{"compound": "ordered GaTe0.5Se0.5", "space_group": "R3m", "system": "H interstitial defect (H_i)", "method": "r²SCAN+rVV10, against HSE06's band edges", "position of the defect's donor level below E_CBM [eV]": 0.83, "energy of the defect's acceptor level (E_VBM = 0) [eV]": 0.39, "ionisation energy of the defect's deepest level with respect to the closer band edge [eV]": 0.39, "E_f(H_i⁺, EF = E_VBM) [eV]": 1.30}